F on S's site in BaS3 in P-421m (site 4e at 0.18 0.68 0.48) was studied in r²SCAN+rVV10 with HSE06 band edges, where its transition level above valence band (0/-1) equals 0.87 eV and its transition level below conduction band (0/-1) equals 1.60 eV.

Within DFT (r2SCAN), the (110) ordered ZnSiAs1.5P0.5 surface in C2 (terminated by half a layer of Zn, with As beneath) is found to have a mean surface energy of 1.04 J/m² and a mean tensile surface stress averaged over directions of 0.7 N/m.

Within hybrid DFT (HSE06), the (001) triclinic CuWO4 surface (O-terminated, with CuO beneath, from the bulk band edges) is found to have an electron affinity of 4.60 eV.

the (100) MnSi2 surface in P4/mmm (Mn-terminated, with 2 Si beneath) was studied in DFT (r2SCAN), where its work function equals 3.94 eV.

Within r²SCAN+rVV10, the (100) surface of CrTeSe4 in P2/m (ending in Se over Se and CrTe) is found to have a surface energy of 0.17 J/m2.

Within hybrid DFT (HSE06), F on N's site in Sr2BN2F in Pnma (site 4c at 0.32 0.25 0.73) (remark: further charges may be stable) is found to have a transition level above valence band (+2/0) of 0.89 eV and a transition level below conduction band (+2/0) of 2.85 eV.

Within r²SCAN with HSE06 band edges, substitutional N on the P site (N_{P}) in 3C-GaP (defect formation energy minimized over growth conditions) (remark: further charges may be stable) is found to have a formation energy with Fermi level in mid gap of 1.33 eV.

Within r²SCAN+rVV10 with HSE06 band edges, Sn on Bi's site in rhombohedral Bi2Se3 in R-3m (in the growth that favours it most) (remark: further charges may be stable) is found to have a formation energy with Fermi level in mid gap of 0.24 eV.

Within r²SCAN with HSE06 band edges, Li on Zn's site in Zn4SeS3 in P-43m (in the growth that favours it most) (remark: further charges may be stable) is found to have a formation energy with Fermi level at valence band top (charge +1) of 1.30 eV, a formation energy with Fermi level at valence band top (charge 0) of 1.14 eV and a formation energy with Fermi level at valence band top (charge -1) of 1.50 eV.

Within r²SCAN+rVV10, the (001) CsCuS4 surface in P212121 (Cs-terminated, with S beneath) is found to have an outer atoms move out from slab middle (Cs) of -0.14 Å.

Ge5As2Te8 in P-3m1 was studied in hybrid DFT (HSE06), where its theoretical layer band gap equals 0.30 eV.

The (100) surface of rhodonite (CaMn4Si5O15) (MnO-terminated, with O beneath, from the bulk band edges) was studied in hybrid DFT (HSE06), where its electron affinity equals 2.13 eV.

Within hybrid DFT (HSE06), the (20-1) NiMn4O8 surface in C2/m (terminated by half a layer of Ni, with 2 O beneath, from the bulk band edges) is found to have an ionization potential of 6.14 eV.

BiSb in R3m was studied in r²SCAN+rVV10, where its exfoliation energy equals 27.4 meV/Å², its exfoliation energy equals 234 meV/atom, its exfoliation energy without relaxing the layer equals 35.3 meV/Å² and its layer step in vacuum level equals 0.63 eV.

Within DFT (r2SCAN), a neutral vacant Si site (Va_{Si}) in Lu2Si2O7 in P43212 (Si-rich conditions) is found to have a formation energy of 13.08 eV.

the (101) KNaNdNbO5 surface in P4/nmm (terminated by half a layer of Na, with half a layer of Na and 2 O beneath, from the bulk band edges) was studied in hybrid DFT (HSE06) (remark: 4f levels left out), where its electron affinity equals 0.30 eV.

the (100) CoZr2S4 surface in Cm (terminated by 4 S, with 4 Zr, 4 S and Co beneath, from the bulk band edges) was studied in hybrid DFT (HSE06), where its electron affinity equals 5.37 eV.

Within r²SCAN+rVV10, the (0001) NiAs-type LaI surface (terminated by half a layer of I, with La beneath) is found to have a tensile surface stress averaged over directions of 0.4 N/m.

Within hybrid DFT (HSE06), interstitial Ge diffusion in zinc-blende BAs (2+ charge state) (remark: In r2SCAN a form with the displaced host atom further from the guest, or the host further rearranged, lies up to 0.7 eV below the lowest compact form; this method missed its lab check) is found to have a migration barrier (in all three dimensions) of 1.85 eV.

Within hybrid DFT (HSE06), a vacant Mo site (Va_{Mo}) in 2H-MoS2 (remark: another spin is within 0.1 eV) is found to have a net spin moment (charge 0) of 0 μB and a net spin moment (charge -2) of 0 μB.

Within DFT (r2SCAN), the (012) CoNi3 surface in Pmmm (CoNi3-terminated, with CoNi3 beneath) is found to have a work function of 4.94 eV.

A Be–In defect pair (Be_{Ga}–In_{Ga}) in monoclinic Ga2O3 was studied in hybrid DFT (HSE06), where its binding energy (positive if they attract) (Fermi level at the host's own trapped hole's level) equals 0.05 eV, its binding energy (positive if they attract) (Fermi level at mid-gap) equals 0.08 eV, its binding energy (positive if they attract) (Fermi level at the conduction band's bottom) equals 0.08 eV and its binding energy (positive if they attract) (between neutral defects) equals 0.04 eV.

Within DFT (r2SCAN), a random alloy of LaCu0.625Ga0.375O3 in R-3c is found to have a volume of 11.7 Å³/atom.

A Sr–Y defect pair (Sr_{Hf}–Y_{Hf}) in monoclinic HfO2 in P21/c was studied in DFT (r2SCAN) (remark: the host may rearrange around Sr_Hf–Y_Hf(-1)), where its transition level above valence band (-1/-3) equals 0.79 eV.

Within r²SCAN with HSE06 band edges, Zn vacancy in Zn4P6N12S in I-43m (in equilibrium with the phases into which the crystal would decompose) is found to have a formation energy with Fermi level in mid gap of 1.79 eV.

the (010) BaBiO2I surface in Cmcm (terminated by half a layer of I, with Ba and Bi beneath) was studied in DFT (r2SCAN), where its surface energy equals 0.25 J/m2.

Within DFT (r2SCAN), dilute-limit Si incorporation in rhombohedral MoB2 (remark: it replaces B; with a chemical potential of -0.3 eV for the replaced atom) is found to have a heat of solution from its element of 0.82 eV.

Substitutional Fe on the Hf site (Fe_{Hf}) in HfOS in P213 was studied in r²SCAN with HSE06 band edges, where its unpaired electrons (charge 0) equals 4, its unpaired electrons (charge -1) equals 5, its unpaired electrons (charge -2) equals 4 and its unpaired electrons (charge -3) equals 3.

La on Ca's site in Ca2Ge in Fm-3m (in the growth that favours it most) was studied in r²SCAN with HSE06 band edges, where its formation energy with Fermi level at valence band top (charge +1) equals -0.78 eV and its formation energy with Fermi level at valence band top (charge 0) equals 0.22 eV.

Within DFT (r2SCAN), the (110) orthorhombic La2CuO4 surface (terminated by half a layer of Cu, with La beneath) is found to have an empty surface states below conduction bottom of 0.54 eV and a tensile surface stress averaged over directions of 0.7 N/m.

the (211) ThRu4P12 surface in Im-3 (P-terminated, with ThRu2 beneath and, on the other side, P-terminated, with P, P, P and Ru2P2 beneath) was studied in DFT (r2SCAN), where its mean surface energy equals 1.82 J/m² and its mean tensile surface stress averaged over directions equals 0.3 N/m.

Within DFT (r2SCAN), the (0001) LiSmGe surface in P-62m (Li3Ge2-terminated, with Sm3Ge beneath) is found to have a work function of 3.67 eV.